| Crystal | System | Functional | Remark | Segregation energy from a substitutional site in bulk Ir (negative if bound) (most stable site) [eV] |
|---|---|---|---|---|
| Si-doped Σ3 (111)[11̄0] symmetric tilt grain boundary of fcc Ir | one solute atom per 0.77 nm² | GGA-PBEsol | the same calculation in r2SCAN missed its lab check | -0.12 |